Calculated properties

hybrid DFT (HSE06) gives Mn on a lattice site (Mn(Si)) in Si (charge 0, spin 3/2, about C3v symmetry, nucleus: Si with 3 Si at 2.33 to 2.36 Å and 1 Mn at 2.48 Å, 2.48 Å from the atom with the most spin, mean of 3 alike) (remark: may be spin-contaminated; the isotropic part lacks core polarization) a principal ²⁹Si hyperfine value (smallest in size) of 36.4 MHz, a principal ²⁹Si hyperfine value (middle in size) of 36.7 MHz and a principal ²⁹Si hyperfine value (largest in size) of 66.0 MHz.